- W4MoC5 (C2, No. 5), (11-2) surface: learned potential, on a structure that it relaxed and DFT didn't machine-learning force field (MLFF) adsorption energy ΔE_ads of N at a geometry relaxed only with the MLFF -1.19 eV